First-principles data

formula	symmetry	case	method	remark	result
TaN(001)/m-HfO2(001)/TaN(001) stack	-	O on N's site (in the electrode's outer plane; nearest its centre are O at 0.0 Å, Ta at 2.1 Å and Ta at 2.2 Å) in a stack	PBEsol on r2SCAN geometries	atoms' shifts narrowly missed their lab check; one small model of the interface; the stack has a lower, rebuilt form	initial-state N 1s binding-energy shift caused by the defect (one atom 2.9 Å from the defect's centre) -0.05 eV; initial-state N 1s binding-energy shift caused by the defect (mean over 2 atoms 3.0 Å from the defect's centre) 0.03 eV; initial-state O 1s binding-energy shift caused by the defect (one atom 3.0 Å from the defect's centre) 0.10 eV; initial-state O 1s binding-energy shift caused by the defect (mean over 2 atoms 3.1 Å from the defect's centre) 0.04 eV; initial-state N 1s binding-energy shift caused by the defect (one atom 3.1 Å from the defect's centre, the lower in value of 2 sorts there) 0.01 eV; initial-state N 1s binding-energy shift caused by the defect (one atom 3.1 Å from the defect's centre, the higher in value of 2 sorts there) 0.07 eV
a-InGaZnO (In:Ga:Zn = 2:1:3)	-	O atom (bonded to 3 In and 1 Zn; 2.76 Å from the defect) at an O vacancy holding one H (charge +1; as H on metal; the missing O was bonded to 2 In and 1 Zn; nearest metals Zn at 1.8 Å, In at 2.0 Å, In at 2.3 Å, In at 3.3 Å and Zn at 3.5 Å)	LAK on r2SCAN geometries	such values missed their lab check; a learned potential made the glass; the sign means little, as η is near 1	quadrupole coupling C_Q of ¹⁷O -0.73 MHz
polar orthorhombic (Pca21) Hf0.5Zr0.5O2 with Gd on 6.25% of the cation sites and compensating vacancies on 1.56% of the O sites	-	clamped to the polar phase's (111) plane at -3% biaxial strain, in its own lowest orientation, one quasi-random Hf15Zr15Gd2O63 cell	DFT (PBEsol)	not checked against measurements	energy relative to the polar Pca21 film -1.1 meV per formula unit
gaseous HfFCl3⁻	-	doublet, anion of: trichlorofluorohafnium	ωB97X-D3(BJ)	-	largest Cl-Hf-F angle 144 degrees
Pd substituting for one Ru atom at a depth of 4.2 Å in Ru(0001)	-	-	BEEF-vdW on rescaled rev-vdW-DF2 geometries	the same calculation in rev-vdW-DF2 missed its lab check on pure metals	substitution energy (Pd taken from solid Pd, Ru returned to solid Ru) 0.51 eV
(210) cubic cobalt monosilicide surface	P213, cubic	outer planes as cut: CoSi/Co/Si/CoSi at depths of 0.0/0.2/0.3/0.4 Å	rev-vdW-DF2	not checked against measurements	surface energy 2.28 J/m²
wurtzite zinc oxide	-	Rh atom occupying a Zn lattice site, spin-polarized, total moment 1 μB at charge state +2 and 2 μB at charge state +1	HISS	such values missed their lab check	emission width at 0 K (electron capture at charge +2) 0.55 eV
isolated slab with 6 metal-atom layers built from bulk P21/c Hf0.5Zr0.5O2 in the (100) orientation	-	layer-by-layer Hf/Zr alternation, 2 O-to-NH substitution(s) per surface in a 27 Å² cell	one-shot HSE06 on r2SCAN+rVV10 orbitals and geometries	not checked against measurements; sensitive to the arrangement of H	change in ionisation energy from the bare film (from the bulk band edge, mean of both faces) -1.68 eV
hydrogen interstitial defect in a-Ga-Zn-O, Ga/Zn = 1/2	-	averaged over sites	HISS + transition-state theory with r2SCAN prefactors	a learned potential made the glass; not checked against measurements; in r2SCAN it would probably ionise first at some sites	log10 of the lowest-barrier hop's rate per second (charge -1, H moves among the metals, at 100 °C) 1.8; log10 of the lowest-barrier hop's rate per second (charge -1, H moves among the metals, at 250 °C) 5.1; log10 of the lowest-barrier hop's rate per second (charge -1, H moves among the metals, at 400 °C) 6.9
the gas-phase ligand exchange MoCl4 + SiH2Cl2 → MoHCl3 + SiHCl3	-	-	ωB97X-D3(BJ)	-	Mo-H distance (new bond in the first product) 1.65 Å; Mo-H Mayer bond order (new bond in the first product) 0.98; Hirshfeld charge on the Mo in the first product 0.57 e; Si-Cl distance (new bond in the second product) 2.03 Å; Si-Cl Mayer bond order (new bond in the second product) 1.22; Hirshfeld charge on the Si in the second product 0.35 e
a-InGaZnO (In:Ga:Zn = 1:1:2)	-	In atom (bonded to 6 O; 3.56 Å from the defect) at an O vacancy holding one H (charge -1; as H on metal; the missing O was bonded to 3 In and 1 Zn; nearest metals Zn at 1.9 Å, In at 2.2 Å, In at 2.6 Å, In at 3.1 Å and Zn at 3.7 Å)	HSE06 on r2SCAN geometries	such values missed their lab check, which had only other elements; a learned potential made the glass; metals trap two of the electrons, and in HSE06 such forms are almost never as stable as charge +1; includes a lasting rearrangement of the glass	quadrupole coupling C_Q of ¹¹⁵In 134 MHz
ZB GaN containing zirconium dopants on 12.5% of cation sites and compensating cation vacancies at a site fraction of 4.17%	-	cell and ions relaxed to zero stress, single Ga40Zr6N48 SQS cell	r2SCAN+rVV10	-	volume per cation site 23.34 Å³